First-principles data

Q: What does r²SCAN give for La on Hf's site near the interface of monoclinic HfO2(001) on amorphous SiO2 (0.9 Å into the monoclinic HfO2 from interface 2, at a site bonded to 7 O) (remark: one site in one model; involves a charge at which the stack's own anions bond to each other; the same calculation in HSE06 missed its lab check)?
A: The E$_t$ − E$_V$ (+1/-1, m-HfO$_2$) is 0.69 eV.